## Au4In3Pb3 (P3m1)
r2SCAN results
mass density: 11.57 g/cm3
E_hull (compound itself excluded from the hull): 8 meV atom⁻¹
E_coh: 3.12 eV atom⁻¹
density of states at the Fermi level: 0.35 per eV per atom

## PCl5 (C2/m)
r2SCAN+D4 results
mass density: 2.28 g/cm3
E_hull (compound itself excluded from the hull): -81 meV atom⁻¹
experimental value: PCl5 (P4/n): density 2.12 g/cm³ (298 K)

## β-cobalt pyroarsenate (C2/m)
r2SCAN+U results
mass density: 4.80 g/cm3

## SrTiGeO5 (C2/c)
r2SCAN results
mass density: 4.69 g/cm3
E_hull (compound itself excluded from the hull): -19 meV atom⁻¹
E_coh: 5.93 eV atom⁻¹

## ZnCo4O5 (P-4m2)
r2SCAN+U results
mass density: 5.34 g/cm3
E_hull (compound itself excluded from the hull): 6 meV atom⁻¹

## RbAg3S2 (P-3m1)
r2SCAN results
mass density: 4.51 g/cm3
E_hull (compound itself excluded from the hull): 3 meV atom⁻¹
E_coh: 3.04 eV atom⁻¹

## Cs3BiO4 (P-421c)
PBE results
mass density: 4.98 g/cm3
E_hull (compound itself excluded from the hull): 16 meV atom⁻¹
E_coh: 3.37 eV atom⁻¹

## DyScS3 (R32)
r2SCAN results
mass density: 4.34 g/cm3
E_hull (compound itself excluded from the hull): 45 meV atom⁻¹

## Li6LuSb3 (R-3m)
r2SCAN results
mass density: 4.99 g/cm3
E_hull (compound itself excluded from the hull): 8 meV atom⁻¹
E_coh: 2.98 eV atom⁻¹

## CaYIr4B4 (F222)
r2SCAN results
mass density: 10.70 g/cm3
E_hull (compound itself excluded from the hull): 1 meV atom⁻¹
E_coh: 6.75 eV atom⁻¹
density of states at the Fermi level: 0.31 per eV per atom

## NHCl4 (P2_1/m)
r2SCAN+D4 results
mass density: 1.95 g/cm3
E_hull (compound itself excluded from the hull): 317 meV atom⁻¹

## perovskite RbYbF3
PBE results
mass density: 5.32 g/cm3
E_hull (compound itself excluded from the hull): -22 meV atom⁻¹
E_coh: 4.47 eV atom⁻¹
density of states at the Fermi level: 0.79 per eV per atom